Calculated properties

| crystal | symmetry | case | functional | lattice constant a [Å] | lattice constant c [Å] | density [g/cm³] | mean distance to the nearest neighbour [Å] | shortest distance from P to its first shell of neighbours [Å] | longest distance from P to its first shell of neighbours [Å] |
|---|---|---|---|---|---|---|---|---|---|
| trigonal InAl₂NP₂ | P3m1 | pressure: 8 GPa | r2SCAN | 3.669 | 8.946 | 3.897 | 2.123 | 2.276 | 2.477 |